DFT results

Formula	Symmetry	Functional	Formation energy per atom [eV/atom]
CuAlS2	P-4m2	SCAN+rVV10	-1.01
ordered GaAs0.5Sb0.5	R-3m	SOGGA11	-0.10